Computed values

We ran PBE0-D3(BJ) on r2SCAN+rVV10 geometries on one Ne atom in amorphous-phase HfSiO4 (lowest-energy site in one cell, centered 2.7 Å from the nearest atom of the pristine glass, shortest contact Ne–O 2.73 Å) (remark: not checked against measurements; a learned potential made the glass) and found that its E_sol (vs. free gas, < 0 if bound) is -0.04 eV. When Al at the fcc Cu Σ7 (321)[-111] symmetric tilt GB (on a Cu site at a distance of 1.8 Å from the grain boundary plane, 1 solute atom per 0.96 nm² of boundary) is calculated with DFT (r2SCAN) (remark: this method missed its lab check), the solute segregation energy, referenced to a substitutional site in bulk Cu (negative values favour segregation) is -0.09 eV. We ran ωB97X-D3(BJ) on gaseous InBr3(thf)⁻ (doublet, anion of: tribromo(tetrahydrofuran)indium) and found that its max. bond angle Br-In-O is 83 degrees. When bis(2,4-dimethylpentadienyl)ruthenium adsorbed on a full inhibitor layer of acetylacetone (enol) (bound by Hacac → C5H7O2* + ½ H2; 2.5 per nm²), less one molecule per cell, on bare Ru(0001) (1.57 nm² cell) is calculated with r2SCAN+rVV10, the nearest-neighbor distance from the molecule's H to surface Ru is 2.58 angstrom, the Ru height of the precursor above the pristine layer's top heavy atom is 2.3 angstrom and the Bader net charge of the adsorbate is -0.01 e. We ran DFT-PBEsol on the band of the antisymmetric N-H stretch of hydrogen-bonded NH2 bonded to Si (one mode per cell) at the reacting site after the step N-H* + Hf(NEtMe)4 → N-Hf(NEtMe)3* + HNEtMe on (0001)-oriented β-Si3N4 with 6.0 NH2 and 6.0 NH surface species per nm² (lateral cell size 1.5 nm²) (remark: not checked against measurements; the product may have lower forms; rough, from few k-points) and found that its absolute IR intensity A per cell (E ∥ surface, both directions summed) is 360 km/mol. When gaseous AsF4 (name: arsenic tetrafluoride) is calculated with ωB97M-V without VV10//ωB97X-D3(BJ), the net dipole moment is 1.40 D. When non-defect O atom near the interface of a-InGaZnO4 with an a-HfO2 overlayer (4.0 Å into the amorphous InGaZnO4 from interface 1, total charge +1, reaction: O-H → H on another O, sought towards the channel's middle) is calculated with hybrid DFT (HSE06) (remark: one path at one site in one model; an end point may not be fully relaxed; may include a change elsewhere in the stack; not checked against measurements), the ETS − EFS is 0.42 eV. We ran DFT (r2SCAN) on an interstitial C atom in B-O5Ta2 (C2/c, No. 15) and found that its Q_Bader(C), q = +4 is 2.39 e, its Q_Bader(C), q = 0 is 0.27 e and its Q_Bader(C), q = -2 is -0.66 e. When wurtzite Al0.75Sc0.25N with Zn on 12.5% of the cation sites and compensating vacancies on 4.17% of the N sites (zero external stress, random alloy modelled by one Al30Sc12Zn6N46 SQS, no domain walls) is calculated with DFT (LDA) (remark: not checked against measurements), the piezoelectric tensor element e33 is 2.70 C m⁻², the piezoelectric tensor element e31 is -0.61 C m⁻², the piezoelectric tensor element e15 is -0.26 C m⁻² and the thin-film piezoelectric stress constant e31,f (clamped) is -2.40 C m⁻². We ran r2SCAN+rVV10 on Zr-doped wurtzite AlN with Zr on 6.25% of cation sites and charge-compensating vacancies on 2.08% of cation sites ((0001)-oriented film at 0% biaxial strain, single Al44Zr3N48 special quasirandom structure) (remark: this method missed its lab check) and found that its ε∞,⊥ is 4.45 and its ε∞,∥ is 4.67. We ran scalar-relativistic r2SCAN on a neutral Sn atom interacting with a neutral Cs atom in vacuum (lowest electronic state found, positive when Cs carries the partial positive charge) and found that its electric dipole moment μ(r = 0.8 Å) is -0.90 D, its electric dipole moment μ(r = 0.9 Å) is 0.96 D, its electric dipole moment μ(r = 1 Å) is 2.12 D, its electric dipole moment μ(r = 1.1 Å) is 3.45 D, its electric dipole moment μ(r = 1.2 Å) is 4.43 D and its electric dipole moment μ(r = 1.3 Å) is 5.09 D. We ran hybrid DFT (HSE06) on Ge replacing Sb in cubic AlSb (in the q = -1 charge state) and found that its diagonal element of the isotropic on-site force-constant matrix of Ge is 10.2 eV/Å². When oxygen vacancy (V_O) in amorphous indium zinc oxide with In:Zn = 1:2 (156-atom cell, configuration 5, Fermi energy at the conduction band edge, ½O2 reference) is calculated with DFT (r2SCAN) (remark: a learned potential made the glass; not checked against measurements), the formation energy of the most stable site plus percolation barrier for migration, charge +2 is 2.77 eV. When an O atom (bonded to 3 Ga at 1.85 to 2.02 Å) in amorphous InGaZnO_x (In/Ga/Zn molar ratio 2/2/1) (defect-free quenched configuration #5) is calculated with r2SCAN with semicore states (remark: such values missed their lab check; a learned potential made the glass), the ¹⁷O quadrupolar coupling constant C_Q is 4.13 MHz. We ran DFT-PBEsol on rutile-type TiO2 with 1 substitutional Al on the Ti sublattice and 1 interstitial H per 8-formula-unit cell (lowest-energy configuration sampled, (110) thin film at +2% biaxial epitaxial strain, space group P1, axes referred to ideal rutile with a ≤ b) (remark: not checked against measurements; undoped rutile TiO2 comes out much too soft; includes local shifts around the defects) and found that its avg. Ti polar shift ∥ a is 0.039 angstrom, its mean polar displacement Δ_Ti along b is 0.044 angstrom and its mean Ti polar displacement along the c axis is 0.106 angstrom. We ran r2SCAN-D4//ωB97X-D3(BJ) on gaseous NMe2 (name: dimethylaminyl radical) (remark: a ground state's spin is unsure; the ion is taken intact, though it has a lower isomer) and found that its IP_ad is 8.61 eV.